Simulation summary

Mg11Mn7Fe2GaRhTiGe7O40 in #160 by r2SCAN+U → computed direct gap Eg^dir 1.24 eV
Hf2VO6 in P42/mnm by r2SCAN+U → computed direct gap Eg^dir 1.36 eV